Simulation summary

r²SCAN gives chalcopyrite silver gallium telluride a heat of formation of -0.3 eV per atom. Experimentally, it has a formation enthalpy of -140.2 kJ/mol.
PET-OMat-S (machine-learned potential) gives CoPdSi2 (space group Pmc21) a Hill shear modulus of 79.69 GPa, a Hill-averaged Young's modulus of 206.2 GPa, a Voigt-Reuss-Hill Poisson ratio ν_VRH of 0.293, an aggregate compressional wave velocity VP of 6.275 km/s, a polycrystalline shear wave velocity of 3.393 km/s and a θD from the mean sound velocity of 476.0 K.
GW (G0W0@PBE) gives Si2N2O (disilicon dinitride oxide) (space group Cmc21) a theoretical VBM–CBM gap of 7.0 eV.
GGA-PBEsol predicts that Ag2Li3F5 (space group I4/mmm) (at 4.5 GPa) has a mean atomic volume of 10 Å^3/atom.
SevenNet-l3i5 (machine-learned potential) gives Li2I3 (space group R-3c) a mean atomic volume of 31 Å^3/atom.
GGA-PBEsol gives Hf4CN3 (space group Cmmm) (+3% uniaxial strain along [100]) a unit cell dimension a of 6.585 angstrom, a lattice parameter b of 9.004 angstrom, a unit-cell parameter c of 3.166 angstrom, a theoretical density of 13.59 g/cm^3, an avg. NN distance rNN of 2.248 angstrom and a shortest Hf nearest-neighbour distance of 2.239 angstrom.
HSE06@PBE predicts that AuSi2N3 (space group Cmc21) has a theoretical lowest direct bandgap of 2.870 eV.
GGA-PBE predicts that Bi2IrMnO6 (space group P4mm) has a mean atomic volume of 13 Å^3/atom.